DFT results

Ag₂BiF₅ (Pnma), (001) slab by DFT (r2SCAN) -> ionization potential 6.69 eV
DyO₄Pa (Fd-3m), (110) slab by DFT (r2SCAN) (remark: 4f levels left out) -> ionization potential 5.29 eV
BiCaClO₂ (Cmcm), (010) slab by r²SCAN+rVV10 -> ionization potential 6.41 eV
TlTbS2 (R-3m), (0001) surface by r²SCAN+rVV10 (remark: 4f levels left out) -> ionization potential 4.51 eV
boron monosulfide (P-3c1), (0001) slab by r²SCAN+rVV10 -> ionization potential 5.78 eV
Ba₇CdO₂₈Sr₆ (P-1), (032) slab by DFT (r2SCAN) -> ionization potential 4.21 eV
Ba₃F₂O₅Y₂ (I4/mmm), (001) slab by DFT (r2SCAN) -> ionization potential 4.17 eV
RbNa2BiTe3 (P213), (100) surface by r²SCAN+rVV10 -> ionization potential 4.79 eV
AlBe₃N₃ (R3m), (11-20) slab by DFT (r2SCAN) -> ionization potential 5.62 eV
BiK₃O₃ (I-43m), (100) slab by DFT (r2SCAN) -> ionization potential 3.68 eV
sodium yttrium sulfide (R-3m), (10-14) slab by DFT (r2SCAN) -> ionization potential 5.40 eV
NiNb2O6 (P42/mnm), (110) surface by r²SCAN+U -> ionization potential 7.00 eV
tetragonal terbium pyrogermanate, (001) slab by DFT (r2SCAN) (remark: 4f levels left out) -> ionization potential 5.96 eV
ludwigite-type BInMg₂O₅, (201) slab by r²SCAN+rVV10 -> ionization potential 5.76 eV
O₁₀S₂SnSr₆Zr₂ (P-1), (100) slab by DFT (r2SCAN) -> ionization potential 5.13 eV
CaAl2C2 (P-3m1), (01-11) surface by DFT (r2SCAN) -> ionization potential 3.29 eV
Ca₉O₁₈Si₄ (P2₁/c), (100) slab by DFT (r2SCAN) -> ionization potential 3.65 eV
GdN₄PSi (I-4), (001) slab by DFT (r2SCAN) -> ionization potential 5.42 eV
Al₂N₂O₂Si (P4₁22), (110) slab by DFT (r2SCAN) -> ionization potential 5.64 eV
Mg₂Ni₂O₉Ta₂ (P-3c1), (0001) slab by DFT (r2SCAN) -> ionization potential 5.54 eV
carbon subsulfide (Cmce), (001) slab by r²SCAN+rVV10 -> ionization potential 6.05 eV
beta′-molybdenum trioxide, (001) slab by DFT (r2SCAN) -> ionization potential 8.03 eV [observed: MoO3 (Pnma): ionisation energy 9.5 eV]
Al₃O₆V (Pna2₁), (010) slab by r²SCAN+U -> ionization potential 6.30 eV
AlBMg₂O₅ (Pbam), (201) slab by r²SCAN+rVV10 -> ionization potential 5.46 eV